r²SCAN predicts that Cl on Al's site near Al on Ti's site in Al3Ti (titanium trialuminide) [#139] (D022 structure) (remark: not checked against measurements) has a formation energy relative to that of off-center Cl on Ti's site of -0.16 eV.